DFT results

## ionizing electron–HOCH₂CH₂OH collision yielding a rearranged CH₂CH₂OH cation, neutral OH and 2 free electrons in the gas phase, parent molecule: ethylene glycol
PBE0-D3(BJ)//ωB97X-D3(BJ) results
0 K thermochemical limit for the reaction: 10.33 eV

## pristine Mo(110), C atom (in C2H6Al; bonded to 3 H and Al) of reacted AlMe2Cl (split into C2H6Al (on Mo) and Cl (on Mo)), coverage = 0.89/nm2
PBEsol ΔSCF on r2SCAN+rVV10 geometries results
remark: not checked against measurements; other products may be lower
C 1s CLS (reference: C bonded to 3 H and Al in AlMe2Cl gas, WF of the adsorbate-free surface added): -1.90 eV

## monoclinic ZrO₂, carbon in an interstitial position, charge +1, spin 1/2, about C1 symmetry, nucleus: C with 2 O at 1.40 Å and 2 Zr at 2.34 to 2.39 Å, part of the defect and with the most spin
HSE results
remark: this charge is never the stable one
¹³C isotropic hyperfine parameter a_iso: 112 MHz
axial component b of the carbon-13 hyperfine tensor (A∥ = a + 2b): 61.4 MHz
net spin within the atom's Voronoi cell: 0.569 electrons
site-projected net spin of s character (PAW sphere): 0.025 electrons
integrated p spin density inside the atomic PAW sphere: 0.306 electrons

## the reaction PtF6* + Si* → PtF5* + SiF* on Si-terminated PtSi(011) (axes b < a < c)
harmonic transition-state theory on RPBE//rev-vdW-DF2 results
remark: the surface itself rearranges; DFT didn't follow the whole path
log10 of the site-normalized forward rate constant in s⁻¹ at unit coverages, 200 °C: 4.5
log10 of the site-normalized forward rate constant in s⁻¹ at unit coverages, 300 °C: 5.8
log10 of the site-normalized forward rate constant in s⁻¹ at unit coverages, 400 °C: 6.7
log₁₀(k_−1/s⁻¹), reverse step, per site with θ = 1 for each reacting adsorbate, T = 300 °C: -11.6

## amorphous gallium zinc oxide with an atomic Ga:Zn ratio of 1:1, O atom (bonded to 2 Ga and 1 Zn; 3.41 Å from the defect) at an O vacancy holding one H (charge +1; as H on metal; the missing O was bonded to 2 Ga and 2 Zn; nearest metals Zn at 1.6 Å, Zn at 1.9 Å, Ga at 3.1 Å, Zn at 3.1 Å and Ga at 3.2 Å)
HSE06 on r2SCAN geometries results
remark: such values missed their lab check; a learned potential made the glass; includes a lasting rearrangement of the glass
¹⁷O quadrupolar coupling constant C_Q: 5.33 MHz

## SiMe3(NMe2) adsorbed on a free monolayer of h-BN, molecular adsorption, coverage 0.74 nm⁻²
r2SCAN+rVV10 results
remark: not checked against measurements
ΔE_ads (negative means binding): -0.50 eV

## aqueous-phase ligand exchange equilibrium [Ga(H₂O)₆]³⁺ + CH₅N ⇄ [Ga(CH₅N)(H₂O)₅]³⁺ + H₂O, ligand, in any protonation state: methylamine
ωB97M-V/SMD//B3LYP-D4 with no outer waters results
remark: this method missed its lab check; the method's mean absolute error on like measurements is 8.1 log units
log10 of the stability constant at 25 °C: 6.7
ΔG° of reaction at 25 °C: -38.4 kJ mol⁻¹

## the gas-phase silylation TiI4 + SiHCl3 → Ti(SiCl3)I3 + HI
ωB97M-V//ωB97X-D3(BJ) results
Eckart tunnelling factor κ at 100 °C for the highest TS: 1.5
Eckart tunnelling factor κ at 200 °C for the highest TS: 1.3
Eckart tunnelling factor κ at 300 °C for the highest TS: 1.2
Eckart tunnelling factor κ at 400 °C for the highest TS: 1.1